Simulation summary

Within PBE+D3(BJ), ZrSeTe (P3m1) is found to have a DOS within ~0.2 eV of EF of 0.257 states/eV per atom and a ⟨vF⟩ of 4.225 10⁵ m/s.
hcp Cu (P63/mmc) was studied in rSCAN, where its DOS within ~0.2 eV of EF equals 0.315 states/eV per atom and its ⟨vF⟩ equals 10.20 10⁵ m/s.
The (11-20) surface of SrSi2 (P-3m1) (9.9 Å film) was studied in GGA-PBE (remark: doubtful), where its DOS within ~0.2 eV of EF equals 0.253 states/eV per atom.
The (100) surface of Mo2Ga5 (P4/mbm) (4.6 Å film) was studied in GGA-PBE, where its DOS within ~0.2 eV of EF equals 0.464 states/eV per atom.